SrInGeH (P3m1) by MGGAC → hole mass (harmonic mean over directions) 0.185 m_e
Mg<sub>6</sub>TeS<sub>5</sub> (Pm, monoclinic) by EV93 → hole mass (harmonic mean over directions) 0.646 m_e